Calculated properties

The Sr(Hf)–F(O) complex in monoclinic hafnia in P2_1/c, #14 was studied in DFT-r2SCAN, where its ΔE relative to the closest pair (lowest found, q = -1, d = 3.57 Å) equals 0.56 eV, its ΔE relative to the closest pair (lowest found, q = -1, d = 3.73 Å) equals 0.68 eV, its ΔE relative to the closest pair (lowest found, q = -1, d = 3.92 Å) equals 0.61 eV, its ΔE relative to the closest pair (lowest found, q = -1, d = 4.28 Å) equals 0.65 eV, its ΔE relative to the closest pair (lowest found, q = -1, d = 4.52 Å) equals 0.63 eV and its ΔE relative to the closest pair (lowest found, q = -1, d = 4.77 Å) equals 0.60 eV.

The Mg(Ga)–B(Ga) complex in gallium(III) nitride (GaN) was studied in DFT-r2SCAN, where its ΔE relative to the closest pair (lowest found, q = -1, d = 4.5 Å) equals 0.10 eV.

Within DFT-r2SCAN, the Ga(Zr)–C(O) complex in baddeleyite (zirconium dioxide) is found to have a ΔE relative to the closest pair (lowest found, q = -3, d = 3.88 Å) of 0.44 eV, a ΔE relative to the closest pair (lowest found, q = -3, d = 4.05 Å) of 0.65 eV, a ΔE relative to the closest pair (lowest found, q = -3, d = 4.27 Å) of 0.40 eV, a ΔE relative to the closest pair (lowest found, q = -3, d = 4.4 Å) of 0.44 eV, a ΔE relative to the closest pair (lowest found, q = -3, d = 4.47 Å) of 0.63 eV and a ΔE relative to the closest pair (lowest found, q = -3, d = 4.52 Å) of 0.48 eV.

Within DFT-r2SCAN, the Zr(Ga)–N(O) complex in β-gallium(III) oxide is found to have a ΔE relative to the closest pair (lowest found, q = 0, d = 3.64 Å) of -0.01 eV.